First-principles data

- Cu7In in Fm-3m: GGA-PBEsol incompressibility 147 GPa
- Au6PbBi in Pmm2: r²SCAN incompressibility 92 GPa
- TaGe2 (tantalum germanide) in P4/nmm: HSE incompressibility 162 GPa
- intermetallic HfNi4Au in F-43m: SevenNet-l3i5 (machine-learned potential) incompressibility 215 GPa
- MgHg2S3 in Cc: GGA-PBEsol (remark: doubtful: it relaxed to a cell whose proportions differ from the given one's by over 8%) incompressibility 59 GPa
- intermetallic TiCo2Al2 in R3m: EAM (force field) (remark: doubtful: it relaxed to a cell whose proportions differ from the given one's by over 8%) incompressibility 108 GPa
- Ga4Al3N7 (gallium aluminum nitride) in R3m: PET-OMAD-S (machine-learned potential) incompressibility 245 GPa
- intermetallic Fe4Mn3Ni in Pmmm: PET-OMat-S (machine-learned potential) incompressibility 162 GPa
- SrCaY4O8 (strontium calcium yttrium oxide) in F-43m: HSE incompressibility 118 GPa
- Sc5Bi4S in Immm: PET-MAD-S 1.6 (machine-learned potential) incompressibility 63 GPa
- intermetallic NbPd6Cu in Cmmm, ordered variant in Cmmm: PET-OMat-S (machine-learned potential) incompressibility 167 GPa
- Hf4Se5S3 in Pm: rVV10 incompressibility 36 GPa
- MgCdRh8Zn4Sn2 in I4/mmm: r²SCAN incompressibility 177 GPa
- Nb8Mo in I4/mmm: GGA-PBEsol incompressibility 191 GPa
- Rb2KCu3P2 in R-3m: GGA-PBEsol incompressibility 28 GPa
- MgCdHg4S2Se4 in P1: MACE-MPA-0 (machine-learned potential) incompressibility 42 GPa